DFT results

RPBE ΔSCF on r2SCAN+rVV10 geometries gives a Si atom (bonded to 2 H, and to Ti of the surface) of intact adsorbed SiH2I2 on bare TiN(100) (coverage 0.86 per nm²) (remark: its lab check passed, but had no case like this; partly dissociated, with a bond stretched by over 18%) a core-level Si 2p3/2 binding energy (from the Fermi level, calibrated to one measured line) of 99.75 eV.
r2SCAN ΔSCF on r2SCAN+rVV10 geometries gives a surface Si atom (bonded to H and 2 C, and to O of the adsorbate; 0.3 Å above the adsorbate-free surface's top heavy atom) beside adsorbed atomic O on 4H-SiC(0001), with one H on each top Si atom (coverage 1.02 per nm²) (remark: at best metastable, as a reacted form is lower; a bond of the surface opens) a core-level Si 2p3/2 binding energy (from the vacuum level of the adsorbate-free surface, calibrated to one measured line) of 105.71 eV, a core-level Si 2p3/2 binding-energy shift (relative to the substrate's own line) of 0.08 eV, an initial-state part of the Si 2p3/2 shift (relative to the substrate's own line) of -0.38 eV and a final-state (screening) part of the Si 2p3/2 shift (relative to the substrate's own line) of 0.46 eV.
PBEsol ΔSCF on r2SCAN+rVV10 geometries gives a Si atom (in SiH; bonded to H, and to 3 W of the surface; one of 2 alike) of reacted Si2H6 (split into 2 × SiH3 (on W)) on bare W(110) (coverage 0.88 per nm²) (remark: its lab check passed, but had no case like this; other products may be lower) a core-level Si 2p3/2 binding energy (from the Fermi level, calibrated to one measured line) of 99.85 eV.
r2SCAN ΔSCF on r2SCAN+rVV10 geometries gives a Si atom (in ClHSi; bonded to H and Cl, and to 2 O of the surface) of the adsorbed product of the step O-H* + O-SiHCl2* → (O)2SiHCl* + HCl (earlier: SiHCl3 binds at O-H and loses Cl as HCl) on amorphous SiO2 surface with OH at an areal density of 4.1 nm⁻² (adsorbed at a surface density of 0.69 × 10¹⁴ per cm²) (remark: its lab check passed, but had no case like this; one small patch, and a learned potential made the glass; the surface is metastable, as it has a lower form; the product may have lower forms) a core-level Si 2p3/2 binding energy (from the vacuum level of the adsorbate-free surface, calibrated to one measured line) of 108.73 eV, a core-level Si 2p3/2 binding-energy shift (relative to the substrate's own line) of -0.13 eV, an initial-state part of the Si 2p3/2 shift (relative to the substrate's own line) of -0.12 eV and a final-state (screening) part of the Si 2p3/2 shift (relative to the substrate's own line) of -0.01 eV.